First-principles data

Task: estimate the DD-PBE0 result for gahnite (zinc aluminate) (-1.5% [111] uniaxial strain).
Answer: computed band gap 7.3 eV

Task: estimate the HSE06 result for MnPtF<sub>6</sub> (R-3) (ε = +3% along [11-20], all other strain components zero).
Answer: highest zone-center phonon frequency of the computed cell 643.1 cm^-1 and maximum spin magnetic moment on a single atom 4.427 μB

Q: What does PBEsol give for L12 Mg<sub>3</sub>In?
A: The cell volume per atom is 22 Å³ per atom.

Q: What does HSE06+D3(BJ) give for InGaO<sub>3</sub> (Cmc2<sub>1</sub>)?
A: The min. optical phonon freq. at Γ (imag. as negative) is 73.45 cm^-1.